First-principles data

Task: estimate the HSE06 hybrid DFT result for a nearest-neighbor V(Mg)–F(O) pair in rock-salt magnesium monoxide (charge +2, spin 3/2, about C2v symmetry, nucleus: F with 5 Mg at 2.09 to 2.18 Å, part of the defect, 3.05 Å from the atom with the most spin) (remark: HSE06, which gave the structure, may spread the hole too far; in a test radical the isotropic part was over 25% off the all-electron value).
Answer: ¹⁹F isotropic hfc constant -5.07 MHz and axial component b of the fluorine-19 hyperfine interaction (A∥ = a_iso + 2b) -1.30 MHz

Q: What does r2SCAN on HSE06 geometries give for a nearest-neighbor Ga(Sn)–F(O) pair in rutile tin(IV) oxide (charge +1, spin 1/2, about Cs symmetry, nucleus: F with 2 Sn at 2.14 to 2.15 Å and 1 Ga at 2.36 Å, part of the defect, 3.17 Å from the atom with the most spin) (remark: in a test radical the isotropic part was over 25% off the all-electron value)?
A: The ¹⁹F isotropic hfc constant is -5.34 MHz and the axial component b of the fluorine-19 hyperfine interaction (A∥ = a_iso + 2b) is 0.51 MHz.

Task: estimate the DD-PBE0 on HSE06 geometries result for F on C's site next to Ti on Si's site in 4H-SiC [P63mc] (4H polytype, charge 0, spin 1/2, on the hexagonal site of Si and the quasi-cubic site of C, about Cs symmetry, nucleus: F with 1 Si at 1.62 Å and 1 Ti at 2.02 Å, part of the defect, 2.02 Å from the atom with the most spin).
Answer: ¹⁹F isotropic hfc constant 34.5 MHz, axial component b of the fluorine-19 hyperfine interaction (A∥ = a_iso + 2b) 65.8 MHz and net unpaired spin inside the atomic Voronoi polyhedron 0.060 electrons

Task: estimate the DD-PBE0 on HSE06 geometries result for a nearest-neighbor Ti(Hf)–F(O) pair in hafnon (hafnium(IV) silicate) (charge 0, spin 1/2, about Cs symmetry, nucleus: F with 1 Si at 1.65 Å and 1 Hf at 2.23 Å, part of the defect, 2.77 Å from the atom with the most spin).
Answer: ¹⁹F isotropic hfc constant 93.4 MHz, axial component b of the fluorine-19 hyperfine interaction (A∥ = a_iso + 2b) 14.5 MHz and net unpaired spin inside the atomic Voronoi polyhedron 0.017 electrons